an isolated pair of neutral Tc and Ba atoms, lowest electronic state found, classical scattering by the repulsive part of the potential, Ba striking Tc at rest, by laboratory energy
functional: scalar-relativistic r²SCAN
remark: not checked against measurements
nuclear stopping power per unit atomic number density at 240 eV: 619 eV Å²
nuclear stopping power per unit atomic number density at 721 eV: 1220 eV Å²
nuclear stopping power per unit atomic number density at 2403 eV: 2300 eV Å²
nuclear stopping power per unit atomic number density at 7208 eV: 3740 eV Å²

isolated neutral Mg–Pt atom pair, lowest-energy state found, classical scattering from the repulsive branch, Mg incident on Pt at rest, as a function of laboratory energy
functional: scalar-relativistic r²SCAN
remark: not checked against measurements
nuclear stopping power per unit atomic number density at 112 eV: 84.4 eV Å²
nuclear stopping power per unit atomic number density at 337 eV: 155 eV Å²
nuclear stopping power per unit atomic number density at 1125 eV: 268 eV Å²
nuclear stopping power per unit atomic number density at 3374 eV: 404 eV Å²

isolated neutral Pd–Ba atom pair, lowest-energy state found, classical scattering from the repulsive branch, Pd incident on Ba at rest, as a function of laboratory energy
functional: scalar-relativistic r²SCAN
remark: not checked against measurements
nuclear stopping power per unit atomic number density at 177 eV: 454 eV Å²
nuclear stopping power per unit atomic number density at 532 eV: 915 eV Å²
nuclear stopping power per unit atomic number density at 1775 eV: 1770 eV Å²
nuclear stopping power per unit atomic number density at 5325 eV: 2870 eV Å²

isolated neutral Al–Sr atom pair, lowest-energy state found, classical scattering from the repulsive branch, Sr incident on Al at rest, as a function of laboratory energy
functional: scalar-relativistic r²SCAN
remark: not checked against measurements
nuclear stopping power per unit atomic number density at 425 eV: 604 eV Å²
nuclear stopping power per unit atomic number density at 1274 eV: 987 eV Å²
nuclear stopping power per unit atomic number density at 4247 eV: 1570 eV Å²
nuclear stopping power per unit atomic number density at 12742 eV: 2170 eV Å²